First-principles data

Crystal, Case, Functional, Remark, Morse-corrected vibrational frequency [cm^-1]
β-Si3N4(0001) with 6.0 NH2 and 6.0 NH per nm², "band of the N-H stretch of weakly hydrogen-bonded NH bonded to two Si (2 modes per cell) at the reacting site before the step N-H* + SiHCl3 → N-SiHCl2* + HCl, 1.5 nm² cell", r2SCAN+rVV10, such values missed their lab check in r2SCAN+rVV10; rough for a hydrogen-bonded group, 3222